DFT results

1. Br2CsIn [No. 38]: DFT-r2SCAN volumetric mass density 4.43 g/cm³, energy relative to competing phases 44 meV per atom, cohesive energy (E_coh) 2.80 eV/atom